| Crystal | Space group | Case | Method | Result |
|---|---|---|---|---|
| Ca2Zn2In | P4/mbm | Mg substituting for In, 1 in 6 | r²SCAN+SOC | electronic density of states near the Fermi level (within about 0.4 eV) 0.557 states/eV per atom |
| HfZrTi2Cu4Si8 | I4mm | - | PET-OMAD-S (machine-learned potential) | incompressibility 131 GPa |